Simulation summary

Compound; Symmetry; System; Theory; Remark; Result
gaseous ZrF2Cl; -; name: chlorodifluorozirconium; ωB97X-D3(BJ); -; zero-point energy E_ZP 0.128 eV
SrCd; Pm-3m; r2SCAN structure; LAK + Boltzmann transport with a constant mean free path; not checked against measurements; "[ρ(B) − ρ(0)]/ρ(0) (orbital, B ⊥ J, mean of three axes, Bλ = 100 T nm) 1.5 %; [ρ(B) − ρ(0)]/ρ(0) (orbital, B ⊥ J, mean of three axes, Bλ = 1000 T nm) 31 %; longitudinal orbital magnetoresistance Δρ/ρ at Bℓ = 100 T nm, averaged over three axes 0.38 %; longitudinal orbital magnetoresistance Δρ/ρ at Bℓ = 1000 T nm, averaged over three axes 6.8 %"
HBr/Cu(111), clean surface; -; coverage 1.14 per nm², reacted: split into Br (on Cu) and H (on Cu), 1 Br-H bond opened; RPBE; "the same calculation in r2SCAN+rVV10 missed its lab check; other products may be lower"; reaction energy for chemisorption from the gas, with reaction at the surface (negative = exothermic) -1.09 eV
monoclinic HfZrO₄; Pc; tungsten at the hafnium position, polar orthorhombic phase, Hf and Zr in alternate (001) planes, charge +2, atom: Zr with 7 O at 2.12 to 2.26 Å, 3.7 Å from the defect; r²SCAN ΔSCF; such values missed their lab check, which had only other elements; "Zr 3d binding energy shift with respect to the pristine bulk 0.43 eV; initial-state component of the zirconium 3d XPS chemical shift, referenced to the defect-free host 0.46 eV; final-state relaxation contribution to the Zr 3d BE shift from the perfect-lattice value -0.03 eV"
S⁻ production by DEA to gas-phase WSCl₂ with WCl₂ as the neutral fragment; -; -; ωB97M-V//ωB97X-D3(BJ); "not checked against measurements; a ground state's spin is unsure"; thermodynamic threshold (T = 0 K) 3.32 eV
tetragonal Al₃V; I4/mmm; vanadium self-interstitial, TiAl3 prototype, Pearson symbol tI8; r²SCAN + transition-state theory with r²SCAN vibrations; "this method missed its lab check on diffusion in compounds; a lower path may exist; uses lower magnetic states in which it wasn't relaxed"; base-10 logarithm of the point-defect diffusivity (cm²/s) at 300 °C for migration within the basal plane -11.2
an isolated pair of neutral Rb and I atoms; -; lowest electronic state found, head-on collision, by centre-of-mass energy; scalar-relativistic r²SCAN; not checked against measurements; "classical turning point at 1000 eV 0.698 Å; classical turning point at 3000 eV 0.4898 Å"
zinc blende AlN in which O replaces 12.5% of the anions and 4.17% of the cation sites are vacant for charge compensation; -; no applied stress or strain, modeled with an Al₄₆N₄₂O₆ cell; r²SCAN+rVV10; -; average volume per cation 20.68 Å^3
gas-phase electron-impact dissociative ionization e + CHF₂O → HCOF⁺ + F + 2e; -; parent molecule: difluoromethoxy radical; ωB97M-V//ωB97X-D3(BJ); not checked against measurements; thermodynamic threshold (T = 0 K) 13.35 eV
alpha-Al₂O₃; R-3c; carbon at the aluminum position adjacent to fluorine at the oxygen position, global-minimum configuration found for each charge state; DD-r²SCAN; not checked against measurements; "charge-state transition level (0/+) referenced to the VBM 6.03 eV; shift per unit pressure of the (+1/0) defect level measured from the valence band edge, E_T − E_V 6 meV/GPa; pressure derivative of the (+1/0) level depth below the conduction-band minimum 45 meV/GPa"
monoclinic ZrO2; P21/c; Rh on Zr's site, net spin 1 μB at charge 0 and 0 μB at charge -1; DD-r²SCAN; such values missed their lab check; emission bandwidth at 0 K for electron capture by a center of charge 0 0.56 eV
gaseous WCl4(OH)⁻; -; triplet, anion of: tetrachloro(hydroxo)tungsten; ωB97X-D3(BJ); -; "Hirshfeld partial charge on tungsten 0.39 e; min. signed Hirshfeld charge on one Cl atom -0.37 e; highest net charge on an individual chlorine atom from Hirshfeld population analysis -0.24 e; Hirshfeld charge of the hydroxo ligand -0.18 e; Hirshfeld atomic spin population of tungsten 1.59; lowest Hirshfeld spin population on a single Cl atom 0.07"
Si-site C near the boundary between SiO₂ and polar-face 4H-SiC; -; 6.4 Å from the SiO₂/4H-SiC(000-1) interface (C face, interface 2), on the SiC side, site bonded to 4 C; TASK; "one site in one model; shallow levels aren't counted"; charge state of lowest formation energy for E_F from E_v to E_c of 4H-SiC 0.00 e
molecular O₂ interstitial defect in low-density a-InGaZnO₄ (5.24 g/cc); -; averaged over sites bordering voids, Fermi level at the bottom of the conduction band, O₂ gas as reference; DD-PBE0; "a learned potential made the glass; not checked against measurements, and a related check on crystals missed; without dispersion"; "E_form, charge state 0 0.11 eV; E_form, charge state -1 -0.70 eV; E_form, charge state -2 -1.56 eV"
sinoite (Si₂N₂O); -; carbon at the nitrogen position adjacent to carbon at the nitrogen position, charge +1, spin 1/2, about C1 symmetry, nucleus: C with 3 Si at 1.82 to 1.87 Å, part of the defect and with the most spin; r²SCAN on HSE06 geometries; this charge is never the stable one; Voronoi spin population of the atom 0.624 electrons
the reaction TiCl4* + AlH3* → AlH3Cl* + TiCl3* on Al-terminated Al3Ti(110); -; -; optB88-vdW//rev-vdW-DF2; the same calculation in rev-vdW-DF2 missed its lab check; activation energy E_a (reference: reactants adsorbed separately) 0.66 eV